According to HSE, BaZn(CO<sub>3</sub>)<sub>2</sub>(01-12) surface (space group R-3, no. 148) (O-terminated, with C, O, O and BaZn beneath, from the bulk band edges) has a valence band maximum below the vacuum level of 8.35 eV.
At the HSE level, the (101) surface of Hf7ZrO16 (space group I-4m2) (ending in 2 O over 2 O and Hf3Zr, from the bulk band edges) shows a valence band maximum below the vacuum level of 8.23 eV.
At the PBE0 level, the strontium-vacancy pair (Sr<sub>La</sub>–Vac<sub>La</sub>) in rhombohedral LaAlO<sub>3</sub> (space group R-3c, no. 167) (remark: Sr_La–v_La(-2) has rearranged away from the named sites; the host may rearrange around Sr_La–v_La(-2)) shows an E<sub>bind</sub> (positive = bound) for (Sr<sub>La</sub>–Vac<sub>La</sub>)[2-] from Sr<sub>La</sub>[-] + Vac<sub>La</sub>[-] of 0.05 eV.
At the r²SCAN level, the (010) surface of Gd2SiO5 (space group P21/c) (ending in O over GdO) shows a surface energy of 1.02 J/m2.
According to r²SCAN, a neutral calcium vacancy defect in Ca<sub>2</sub>CdP<sub>2</sub> (space group Cmc2<sub>1</sub>, no. 36) (4a site (0, 0.2, 0.35), Ca-rich conditions) has a defect formation energy without geometry optimisation of 5.14 eV and a ΔM<sub>net</sub> of 0.0 Bohr magnetons.
According to r²SCAN, the sulfur-hydrogen pair (S<sub>O</sub>–H<sub>i</sub>) in beta-Ga<sub>2</sub>O<sub>3</sub> has a (+/3+) charge transition level above the VBM of 0.37 eV.
At the HSE level, the (001) surface of BaGe2P2 (space group P42mc) (ending in half a plane of Ba over 2 Ge, from the bulk band edges) shows an EA of 2.88 eV.
According to r2SCAN+rVV10, Ac<sub>2</sub>SnI<sub>2</sub> (space group R-3m, no. 166) has an energy cost of exfoliation per unit area (ΔE<sub>exf</sub>) of 10.9 meV Å⁻², an energy of exfoliation of 44 meV/atom and an IE (monolayer) of 4.59 eV.